DFT results

Calculations on Al(N(CH3)2)(acac)* dissociation into Al(acac)* and N(CH3)2* on Al/Ru-terminated RuAl(110) (acac: acetylacetonate) with rev-vdW-DF2 yield a Al-N distance in the transition state (breaking bond) of 2.48 Å, a magnitude of the transition state's imaginary frequency (rigid slab) of 114 cm-1, a net Bader charge on the adsorbate in the transition state of 0.31 e and a zero-point correction to the forward barrier of -0.05 eV.